First-principles data

La₂PtPd intermetallic (#166), (112̄0) slab, slab thickness = 4.2 Å / HSE06 / density of states within about 0.2 eV of the Fermi energy 0.772 states/eV per atom
La₂Ni₂Ga intermetallic (#127), (100) slab, slab thickness = 3.6 Å / HSE06 (remark: doubtful) / density of states within about 0.2 eV of the Fermi energy 0.507 states/eV per atom
Mg2Ir3Zn3 (Amm2), (010) surface, 17.8 Å film / SCAN+rVV10 / density of states within about 0.2 eV of the Fermi energy 0.527 states/eV per atom
barium silver germanide (Ba₄AgGe) (#15), (001) slab, slab thickness = 12.3 Å / HISS / density of states within about 0.2 eV of the Fermi energy 0.835 states/eV per atom
Pt₅Ag₆ intermetallic, (100) surface slab, film thickness ~9 Å, {211}-oriented with respect to the parent cubic axes, Pd in place of the outermost Pt / OFR2 / density of states within about 0.2 eV of the Fermi energy 0.543 states/eV per atom
Ba₃Ga₂ intermetallic (#15) / r2SCAN+SOC / density of states within about 0.2 eV of the Fermi energy 0.549 states/eV per atom
TiCuGeSi(101) surface (#129), slab thickness = 10.0 Å / PBEsol / density of states within about 0.2 eV of the Fermi energy 0.649 states/eV per atom
Sc₄FeRh₃ intermetallic (#139), (100) slab, slab thickness = 8.9 Å / HSE06 / density of states within about 0.2 eV of the Fermi energy 0.455 states/eV per atom / spin polarization ratio near the Fermi energy -7.65 % / maximum local spin moment 2.738 μB
Y₂PdGa intermetallic (#225), (110) slab, slab thickness = 9.9 Å / LDA / density of states within about 0.2 eV of the Fermi energy 0.576 states/eV per atom
ZrIrP (P-62m), (10-10) surface, 5.5 Å film / HSE06 / density of states within about 0.2 eV of the Fermi energy 0.533 states/eV per atom
ZrRhAu intermetallic (#107), (110) slab, slab thickness = 12.1 Å / HISS / density of states within about 0.2 eV of the Fermi energy 0.322 states/eV per atom
scandium boride (ScB₄) (#127), (100) slab, slab thickness = 10.4 Å / r2SCAN / density of states within about 0.2 eV of the Fermi energy 0.216 states/eV per atom
MnPt₄Ni₅ intermetallic (#83) / r2SCAN / density of states within about 0.2 eV of the Fermi energy 0.869 states/eV per atom / spin polarization ratio near the Fermi energy -56.54 % / maximum local spin moment 3.853 μB
ordered Mg₂In₂.₅Ga₀.₅, (001) surface slab, ca. 14 Å thick, in the ordered crystal's own setting, outermost In sites occupied by Hg / HISS (remark: doubtful) / density of states within about 0.2 eV of the Fermi energy 0.358 states/eV per atom
yttrium niobium nitride (Y₄NbN₅) (#79), (110) slab, slab thickness = 10.6 Å / TASK / density of states within about 0.2 eV of the Fermi energy 0.251 states/eV per atom
AuSn (Pnma), (100) surface, 8.7 Å film / PBEsol / density of states within about 0.2 eV of the Fermi energy 0.440 states/eV per atom
MgTaNi₂ intermetallic (#123) / r2SCAN+rVV10 / density of states within about 0.2 eV of the Fermi energy 0.511 states/eV per atom / Fermi velocity averaged over the Fermi surface 4.255 10⁵ m/s
LaInAl intermetallic (#187), (112̄0) slab, slab thickness = 11.9 Å / HSE06 / density of states within about 0.2 eV of the Fermi energy 0.455 states/eV per atom
scandium vanadium carbide (Sc₂VC₂) (#15), (010) slab, slab thickness = 9.7 Å / WC / density of states within about 0.2 eV of the Fermi energy 0.790 states/eV per atom
Ru₇Co intermetallic (#187) / PBEsol / density of states within about 0.2 eV of the Fermi energy 0.867 states/eV per atom / spin polarization ratio near the Fermi energy -2.45 % / isotropic shear modulus μ (Hill approximation) 197.3 GPa / E_VRH 493.1 GPa / C11 597.5 GPa / C12 201.7 GPa
MgPd5Ag4 (P4/mmm) / HISS / density of states within about 0.2 eV of the Fermi energy 0.168 states/eV per atom
Rh₄NiIn₅ intermetallic (#123), (101) slab, slab thickness = 9.2 Å / r2SCAN-L / density of states within about 0.2 eV of the Fermi energy 0.638 states/eV per atom
Ca2Pd6Ge3 (P-62m), (10-10) surface, 12.6 Å film / SOGGA / density of states within about 0.2 eV of the Fermi energy 0.470 states/eV per atom
W₄Mo₄Cr intermetallic (#69), (010) slab, slab thickness = 9.3 Å / HSE06 (remark: doubtful) / density of states within about 0.2 eV of the Fermi energy 0.442 states/eV per atom